Calculated properties

- La3Pt2Pd2Ge4 (Immm, orthorhombic): PBEsol+DMFT largest local d moment surviving at long times in the paramagnet 0.027 Bohr magnetons, maximum instantaneous local moment of a d shell 0.760 Bohr magnetons
- Au2Sn3 (P6_3/mmc, hexagonal), Va_Au^0, 40-atom simulation cell, Sn-rich chemical potentials: WC (remark: doubtful: it includes the strain energy of another functional's geometry) formation energy 0.37 eV